First-principles data

Sn2Ge2SSe3 (Pm) | GW (G0W0 from PBE) | computed bandgap energy: 0.77 eV
MnCr₂Co (#156) | DFT (PBE) | density of states within about 0.2 eV of the Fermi energy: 1.368 states/eV per atom | ⟨vF⟩: 2.278 10⁵ m/s
Cr₃BSb (#63) | DFT (PBE) | largest on-site spin moment: 1.680 Bohr magnetons
In₂AlAs₂Sb (#44), +2.4% uniaxial strain along [001] | DFT (r2SCAN) | lattice parameter a: 4.279 angstrom | b: 4.309 angstrom | unit-cell edge length c: 18.81 angstrom | theoretical density: 5.059 g/cm3 | mean nearest-neighbour distance: 2.613 angstrom | minimum first-shell distance around Al: 2.526 angstrom